Relaxed structures from a DFT study of interstitial Li at the P core of the Lomer edge dislocation in GaP (F-43m)

They can include metastable forms and reference structures, such as a clean host or a free molecule. Learned potentials proposed many of the starting structures, and made any amorphous part.

The defect in the dipole's cell (Ga280LiP280, charge -3), relaxed in r2SCAN:
561
Lattice="19.1433 -19.3605 -1.9294 19.1434 19.3605 1.9258 0 0 15.4207" pbc="T T T"
Ga 31.377 -6.177 -0.052
P 29.457 -4.751 -0.078
Ga 19.178 -17.292 -0.003
P 17.368 -15.864 -0.004
P 21.197 -15.912 -0.005
Ga 19.66 -11.768 -0.006
Ga 23.499 -11.794 -0.011
Ga 15.897 -11.695 -0.003
Ga 12.116 -11.577 -0.009
P 21.598 -10.378 -0.009
P 25.495 -10.446 -0.018
P 10.202 -10.28 0.008
P 14.048 -10.306 -0.002
P 17.811 -10.348 -0.002
Ga 8.306 -6.431 0.008
Ga 12.126 -6.431 0.005
Ga 15.876 -6.328 0.001
Ga 19.612 -6.212 -0.004
Ga 23.496 -6.165 -0.013
Ga 27.437 -6.114 -0.016
P 10.217 -5.171 0.005
P 6.475 -5.033 0.006
P 13.96 -5.036 0.003
P 17.658 -4.849 0.001
P 21.484 -4.809 0.002
P 33.402 -4.793 -0.015
P 25.408 -4.734 -0.008
Ga 9.007 -1.198 0.003
Ga 11.423 -1.202 0.003
Ga 5.357 -0.791 0
Ga 15.072 -0.793 0
Ga 1.531 -0.711 -0.004
Ga 18.906 -0.694 0
Ga 35.99 -0.671 -0.015
Ga 22.781 -0.612 0.005
Ga 32.11 -0.527 -0.009
Ga 26.563 0.817 0.292
P 26.626 -1.294 1.665
Ga 29.722 -3.344 1.839
Ga 25.192 -3.209 1.841
Ga 30.912 2.426 1.823
P 18.81 -18.643 1.923
Ga 17.58 -14.51 1.921
Ga 21.4 -14.546 1.921
P 23.41 -13.194 1.917
P 19.543 -13.136 1.922
P 15.808 -13.025 1.92
Ga 10.211 -8.991 1.933
Ga 14.058 -9.006 1.924
Ga 17.827 -9.005 1.924
Ga 21.614 -8.98 1.916
Ga 25.498 -9.008 1.908
P 8.281 -7.72 1.937
P 12.143 -7.722 1.932
P 15.937 -7.65 1.927
P 19.692 -7.589 1.922
P 23.547 -7.591 1.907
P 27.435 -7.566 1.902
Ga 10.216 -3.893 1.933
Ga 6.596 -3.728 1.935
Ga 13.839 -3.73 1.933
Ga 17.451 -3.489 1.929
Ga 21.258 -3.419 1.924
Ga 33.668 -3.393 1.917
P 8.465 -2.437 1.931
P 11.968 -2.438 1.933
P 4.952 -2.129 1.929
P 15.483 -2.131 1.929
P 19.246 -2.051 1.927
P 23.07 -1.968 1.929
P 31.844 -1.978 1.878
P 35.691 -2.034 1.915
P 28.77 -1.322 1.876
Ga 7.867 1.837 1.926
Ga 12.533 1.834 1.926
Ga 3.898 2.02 1.927
Ga 16.482 2.025 1.929
Ga 20.316 2.095 1.935
Ga 34.521 2.121 1.917
P 10.198 2.992 1.922
P 6 3.337 1.922
P 14.388 3.34 1.925
P 18.306 3.467 1.932
P 32.859 3.7 1.918
P 29.192 3.917 1.886
Ga 8.27 7.428 1.915
Ga 12.14 7.424 1.916
Ga 16.054 7.561 1.924
Ga 19.874 7.621 1.937
Ga 23.635 7.691 1.944
Ga 27.408 7.816 1.933
P 10.209 8.887 1.91
P 14.066 8.901 1.914
P 17.945 8.992 1.928
P 21.728 9.034 1.937
P 25.483 9.084 1.939
Ga 23.703 13.038 1.934
Ga 16.136 13.143 1.912
Ga 19.986 13.135 1.927
P 18.123 14.529 1.925
P 21.925 14.515 1.93
Ga 23.957 2.362 2.026
Ga 27.462 2.374 1.95
P 22.006 3.649 1.982
P 25.676 3.869 2.032
P 21.191 -15.915 3.849
Ga 19.659 -11.768 3.847
Ga 23.498 -11.795 3.843
Ga 15.896 -11.697 3.845
Ga 12.119 -11.575 3.838
P 21.597 -10.379 3.842
P 25.494 -10.446 3.837
P 14.051 -10.305 3.849
P 17.81 -10.349 3.85
Ga 19.606 -6.216 3.85
Ga 23.497 -6.15 3.813
Ga 31.367 -6.164 3.848
Ga 27.422 -6.095 3.805
P 21.475 -4.809 3.843
P 33.397 -4.793 3.841
P 25.402 -4.689 3.772
P 29.443 -4.721 3.802
Ga 35.884 -0.661 3.844
Ga 31.905 -0.613 3.806
Ga 26.576 -0.448 3.844
P 34.057 0.783 3.842
P 30.413 1.234 3.842
Ga 10.199 4.461 3.85
Ga 6.154 4.722 3.849
Ga 33.01 5.039 3.825
Ga 29.29 5.234 3.782
P 8.245 5.979 3.845
P 12.153 5.978 3.848
P 31.222 6.49 3.834
Ga 10.224 10.334 3.838
Ga 14.086 10.329 3.845
P 12.172 11.776 3.833
Ga 19.171 -17.298 3.85
P 17.366 -15.868 3.851
P 10.213 -10.271 3.868
Ga 8.308 -6.433 3.866
Ga 12.126 -6.435 3.862
Ga 15.869 -6.336 3.86
P 10.217 -5.173 3.862
P 6.476 -5.035 3.864
P 13.958 -5.039 3.86
P 17.651 -4.855 3.856
Ga 9.001 -1.196 3.859
Ga 11.42 -1.199 3.86
Ga 5.339 -0.79 3.857
Ga 15.075 -0.793 3.857
Ga 1.487 -0.71 3.855
Ga 18.914 -0.701 3.858
Ga 22.785 -0.6 3.864
P 7.438 0.516 3.854
P 12.975 0.516 3.854
P 3.538 0.67 3.854
P 16.861 0.677 3.856
P 20.709 0.748 3.86
P 24.487 0.964 3.905
Ga 14.241 4.723 3.854
Ga 18.125 4.827 3.864
Ga 21.887 4.948 3.918
Ga 25.598 5.155 3.925
P 16.123 6.17 3.856
P 19.942 6.286 3.885
P 23.664 6.422 3.907
P 27.418 6.556 3.873
Ga 17.96 10.372 3.859
Ga 21.737 10.365 3.867
Ga 25.498 10.373 3.866
P 16.039 11.748 3.85
P 23.623 11.726 3.864
P 19.877 11.773 3.86
Ga 18.36 15.899 3.855
Ga 22.137 15.87 3.859
P 20.339 17.298 3.851
P 28.172 1.284 3.951
P 23.543 -7.582 5.746
P 27.422 -7.547 5.742
Ga 25.24 -3.353 5.744
Ga 29.36 -3.221 5.682
P 27.138 -1.911 5.686
Ga 30.97 2.533 5.736
P 18.791 -18.648 5.777
Ga 17.583 -14.512 5.778
Ga 21.4 -14.548 5.776
P 23.409 -13.195 5.772
P 19.546 -13.136 5.776
P 15.826 -13.012 5.78
Ga 10.218 -8.992 5.8
Ga 14.048 -9.023 5.792
Ga 17.824 -9.007 5.778
Ga 21.613 -8.977 5.762
Ga 25.493 -9.002 5.758
Ga 29.354 -9.021 5.759
P 8.288 -7.719 5.797
P 12.145 -7.722 5.793
P 15.928 -7.661 5.787
P 19.689 -7.59 5.777
Ga 10.213 -3.892 5.788
Ga 6.584 -3.724 5.789
Ga 13.841 -3.728 5.787
Ga 17.466 -3.491 5.783
Ga 21.297 -3.433 5.775
Ga 33.48 -3.38 5.758
P 8.458 -2.435 5.787
P 11.968 -2.438 5.787
P 4.929 -2.131 5.784
P 15.493 -2.134 5.783
P 19.275 -2.061 5.781
P 23.143 -2.007 5.768
P 35.565 -2.034 5.769
P 31.554 -1.944 5.753
Ga 7.863 1.835 5.781
Ga 12.546 1.833 5.782
Ga 3.891 2.017 5.781
Ga 16.51 2.02 5.786
Ga 20.362 2.082 5.796
Ga 34.522 2.11 5.763
Ga 24.091 2.203 5.844
Ga 27.675 2.58 5.82
P 10.202 2.989 5.778
P 5.995 3.334 5.777
P 14.406 3.336 5.781
P 18.344 3.456 5.788
P 22.122 3.565 5.824
P 32.92 3.744 5.773
P 25.732 3.801 5.831
P 29.34 4.111 5.793
Ga 8.268 7.428 5.771
Ga 12.141 7.423 5.775
Ga 16.056 7.561 5.785
Ga 19.872 7.628 5.813
Ga 23.629 7.719 5.829
Ga 27.424 7.829 5.797
P 10.208 8.886 5.767
P 14.066 8.901 5.776
P 17.943 8.996 5.795
P 21.72 9.049 5.81
P 25.491 9.09 5.801
Ga 23.704 13.037 5.794
Ga 16.133 13.143 5.786
Ga 19.985 13.136 5.79
P 18.12 14.528 5.782
P 21.925 14.514 5.787
P 29.356 -4.661 7.637
Ga 26.795 -0.587 7.645
Ga 19.17 -17.301 7.705
P 17.366 -15.87 7.705
P 21.19 -15.916 7.703
Ga 19.664 -11.763 7.701
Ga 23.498 -11.792 7.696
Ga 15.904 -11.688 7.71
P 21.6 -10.372 7.695
P 25.493 -10.444 7.687
P 10.212 -10.276 7.732
P 14.048 -10.31 7.733
P 17.816 -10.343 7.708
Ga 8.304 -6.428 7.723
Ga 12.125 -6.432 7.72
Ga 15.869 -6.334 7.713
Ga 19.601 -6.218 7.707
Ga 23.459 -6.197 7.688
Ga 27.386 -6.116 7.673
Ga 31.322 -6.127 7.675
P 10.215 -5.17 7.717
P 6.471 -5.03 7.718
P 13.958 -5.037 7.716
P 17.651 -4.854 7.71
P 21.472 -4.817 7.705
P 25.356 -4.767 7.673
P 33.35 -4.773 7.693
Ga 9.002 -1.194 7.713
Ga 11.423 -1.197 7.714
Ga 5.33 -0.791 7.711
Ga 15.093 -0.795 7.711
Ga 1.47 -0.713 7.709
Ga 18.951 -0.709 7.712
Ga 22.848 -0.658 7.712
Ga 35.861 -0.673 7.7
Ga 31.894 -0.589 7.688
P 7.433 0.514 7.709
P 12.987 0.513 7.709
P 3.527 0.667 7.708
P 16.889 0.669 7.71
P 20.766 0.724 7.714
P 24.647 0.815 7.725
P 34.041 0.78 7.696
P 28.213 1.292 7.736
P 30.452 1.284 7.699
Ga 10.203 4.458 7.704
Ga 6.153 4.721 7.703
Ga 14.254 4.719 7.709
Ga 18.15 4.818 7.718
Ga 33.03 5.06 7.702
Ga 29.344 5.335 7.734
P 8.246 5.977 7.699
P 12.16 5.972 7.702
P 16.142 6.161 7.709
P 19.988 6.251 7.73
P 23.714 6.379 7.744
P 31.275 6.547 7.725
P 27.421 6.563 7.736
Ga 14.084 10.324 7.708
Ga 17.955 10.379 7.719
Ga 21.735 10.377 7.734
Ga 25.507 10.374 7.731
P 16.033 11.747 7.713
P 23.628 11.726 7.724
P 12.168 11.769 7.699
P 19.872 11.778 7.723
Ga 18.277 15.911 7.705
Ga 22.102 15.876 7.712
P 20.286 17.296 7.707
Ga 12.116 -11.584 7.763
Ga 21.946 4.889 7.753
Ga 25.652 5.091 7.759
P 18.803 -18.646 9.634
Ga 17.587 -14.507 9.631
Ga 21.404 -14.544 9.628
P 23.412 -13.191 9.625
P 19.55 -13.132 9.628
P 15.826 -13.01 9.635
Ga 17.827 -9.004 9.64
Ga 21.609 -8.985 9.629
Ga 25.49 -9.012 9.616
Ga 29.352 -9.027 9.612
P 12.143 -7.721 9.648
P 15.938 -7.648 9.644
P 19.692 -7.587 9.638
P 23.537 -7.597 9.625
P 27.421 -7.562 9.604
Ga 10.214 -3.889 9.644
Ga 6.585 -3.721 9.644
Ga 13.845 -3.726 9.642
Ga 17.473 -3.489 9.638
Ga 21.307 -3.437 9.639
Ga 25.241 -3.377 9.613
Ga 33.474 -3.377 9.623
Ga 29.359 -3.256 9.58
P 8.459 -2.433 9.642
P 11.97 -2.437 9.642
P 4.928 -2.13 9.64
P 15.499 -2.134 9.639
P 19.287 -2.064 9.64
P 23.16 -2.018 9.645
P 27.167 -1.959 9.56
P 35.561 -2.034 9.631
P 31.551 -1.942 9.618
Ga 7.864 1.835 9.635
Ga 12.555 1.83 9.636
Ga 3.89 2.016 9.634
Ga 16.528 2.015 9.639
Ga 20.395 2.067 9.648
Ga 34.52 2.104 9.633
Ga 30.986 2.54 9.646
P 10.205 2.987 9.631
P 5.995 3.334 9.631
P 14.418 3.332 9.635
P 18.368 3.446 9.64
P 32.932 3.75 9.634
Ga 8.267 7.428 9.622
Ga 12.139 7.421 9.625
Ga 16.061 7.555 9.634
Ga 19.879 7.622 9.643
P 10.205 8.887 9.616
P 14.07 8.89 9.627
P 17.949 8.99 9.638
Ga 23.696 13.045 9.647
Ga 19.966 13.148 9.644
Ga 16.105 13.159 9.631
P 18.093 14.538 9.635
P 21.911 14.519 9.641
Ga 10.211 -8.989 9.658
Ga 14.059 -9.004 9.653
P 8.282 -7.716 9.651
Ga 24.185 2.109 9.691
Ga 27.695 2.535 9.683
P 22.187 3.51 9.657
P 25.761 3.768 9.679
P 29.339 4.093 9.671
Ga 23.651 7.694 9.667
Ga 27.426 7.817 9.676
P 21.737 9.031 9.652
P 25.498 9.084 9.66
P 25.493 -10.446 11.548
Ga 31.35 -6.154 11.518
Ga 27.402 -6.119 11.531
P 33.367 -4.783 11.547
P 29.403 -4.715 11.491
Ga 21.922 4.909 11.547
Ga 14.078 10.33 11.543
P 12.155 11.778 11.525
Ga 19.189 -17.292 11.555
P 17.384 -15.861 11.555
P 21.204 -15.911 11.556
Ga 19.66 -11.768 11.56
Ga 23.498 -11.794 11.554
Ga 15.897 -11.696 11.571
Ga 12.119 -11.579 11.591
P 21.597 -10.378 11.557
P 10.204 -10.281 11.581
P 14.049 -10.307 11.576
P 17.811 -10.349 11.566
Ga 8.304 -6.427 11.577
Ga 12.126 -6.429 11.574
Ga 15.877 -6.326 11.57
Ga 19.612 -6.211 11.568
Ga 23.481 -6.181 11.556
P 10.215 -5.169 11.572
P 6.471 -5.031 11.572
P 13.961 -5.035 11.57
P 17.66 -4.848 11.568
P 21.486 -4.81 11.572
P 25.384 -4.75 11.559
Ga 9.005 -1.193 11.569
Ga 11.426 -1.197 11.569
Ga 5.335 -0.791 11.566
Ga 15.095 -0.794 11.567
Ga 1.48 -0.713 11.566
Ga 18.957 -0.708 11.572
Ga 26.928 -0.698 11.561
Ga 35.876 -0.671 11.564
Ga 22.877 -0.641 11.588
Ga 31.914 -0.601 11.57
P 7.437 0.515 11.564
P 12.988 0.513 11.565
P 3.534 0.668 11.563
P 16.891 0.67 11.568
P 20.771 0.725 11.577
P 24.68 0.815 11.628
P 34.057 0.779 11.562
P 28.248 1.239 11.569
P 30.481 1.269 11.571
Ga 10.202 4.459 11.555
Ga 6.155 4.723 11.556
Ga 14.249 4.719 11.559
Ga 18.144 4.816 11.562
Ga 25.653 5.071 11.623
Ga 33.032 5.061 11.573
P 8.246 5.979 11.552
P 12.157 5.974 11.553
P 16.139 6.159 11.558
P 19.972 6.261 11.557
P 23.715 6.366 11.583
P 27.428 6.531 11.599
P 31.212 6.468 11.614
Ga 17.953 10.377 11.562
Ga 21.735 10.368 11.575
Ga 25.498 10.378 11.583
P 23.621 11.729 11.574
P 16.027 11.751 11.554
P 19.871 11.774 11.567
Ga 18.273 15.912 11.563
Ga 22.1 15.877 11.568
P 20.283 17.296 11.564
Ga 29.285 5.188 11.703
Ga 29.361 -3.29 13.412
P 18.872 -18.639 13.485
Ga 17.581 -14.509 13.489
Ga 21.401 -14.545 13.486
P 23.411 -13.193 13.482
P 19.545 -13.136 13.487
P 15.81 -13.023 13.496
Ga 10.21 -8.99 13.504
Ga 14.059 -9.004 13.497
Ga 17.827 -9.005 13.492
Ga 21.614 -8.982 13.486
Ga 25.498 -9.006 13.475
P 8.279 -7.719 13.502
P 12.142 -7.721 13.499
P 15.938 -7.648 13.495
P 19.693 -7.59 13.491
P 23.544 -7.592 13.483
P 27.43 -7.556 13.469
Ga 10.218 -3.89 13.499
Ga 6.59 -3.724 13.498
Ga 13.85 -3.726 13.496
Ga 17.483 -3.484 13.495
Ga 21.342 -3.416 13.502
Ga 33.501 -3.382 13.482
Ga 25.374 -3.314 13.496
P 8.463 -2.435 13.496
P 11.974 -2.437 13.496
P 4.938 -2.13 13.496
P 15.503 -2.133 13.495
P 19.296 -2.057 13.502
P 23.206 -1.997 13.518
P 35.597 -2.04 13.487
P 27.327 -1.949 13.507
P 31.607 -1.949 13.497
Ga 7.87 1.837 13.489
Ga 12.542 1.833 13.489
Ga 3.903 2.02 13.487
Ga 16.499 2.022 13.49
Ga 20.344 2.083 13.491
Ga 34.542 2.124 13.488
Ga 24.035 2.287 13.459
P 10.202 2.991 13.485
P 6.003 3.337 13.485
P 14.399 3.337 13.488
P 18.33 3.458 13.493
P 22.069 3.6 13.474
P 25.783 3.749 13.522
P 32.923 3.746 13.484
Ga 8.268 7.428 13.478
Ga 12.139 7.422 13.478
Ga 16.058 7.556 13.481
Ga 19.878 7.617 13.489
Ga 23.641 7.685 13.508
Ga 27.41 7.815 13.519
P 10.206 8.886 13.473
P 14.068 8.894 13.469
P 17.948 8.988 13.485
P 21.733 9.029 13.499
P 25.485 9.083 13.506
Ga 23.697 13.043 13.5
Ga 19.974 13.139 13.493
Ga 16.116 13.152 13.482
P 18.104 14.53 13.487
P 21.915 14.516 13.495
Ga 31.008 2.477 13.575
P 29.18 3.839 13.592
Ga 27.527 2.125 13.716
Li 28.786 -0.532 14.996
P 7.449 0.518 15.418
P 12.973 0.517 15.42
P 3.564 0.672 15.418
P 16.854 0.68 15.421
P 20.698 0.752 15.426
P 34.21 0.775 15.406
P 30.529 1.121 15.367
Ga 10.199 4.46 15.412
Ga 6.155 4.723 15.414
Ga 14.241 4.723 15.415
Ga 18.126 4.826 15.419
Ga 21.904 4.926 15.425
Ga 33.015 5.036 15.427
Ga 29.287 5.214 15.422
P 8.246 5.979 15.409
P 12.153 5.978 15.409
P 16.125 6.17 15.415
P 19.954 6.272 15.422
P 23.701 6.374 15.436
P 27.409 6.531 15.436
P 31.216 6.475 15.426
Ga 10.217 10.336 15.399
Ga 14.09 10.318 15.394
Ga 17.961 10.369 15.414
Ga 21.737 10.363 15.426
Ga 25.496 10.373 15.431
P 16.04 11.742 15.405
P 23.622 11.727 15.427
P 12.18 11.76 15.375
P 19.877 11.77 15.42
Ga 18.297 15.904 15.415
Ga 22.113 15.873 15.422
P 20.302 17.296 15.42
P 24.265 1.141 15.476
Ga 25.627 5.065 15.451
